{"formula": "Cd4SSeTe2", "sg": "#12", "xc": "PBEsol", "enthalpy of formation [eV/atom]": -0.4}
{"formula": "Cs2La2Bi2S", "sg": "I4/mmm", "xc": "SOGGA", "remark": "doubtful: it includes the strain energy of another functional's geometry", "enthalpy of formation [eV/atom]": -1.0}
{"formula": "Ba2Mo2NO5", "sg": "#123", "xc": "LDA", "remark": "doubtful: it includes the strain energy of another functional's geometry", "enthalpy of formation [eV/atom]": -2.6}
{"formula": "Au4CdHgBr8", "sg": "#38", "xc": "optB88-vdW", "remark": "doubtful: it relaxed to a cell whose proportions differ from the given one's by over 8%", "enthalpy of formation [eV/atom]": -0.5}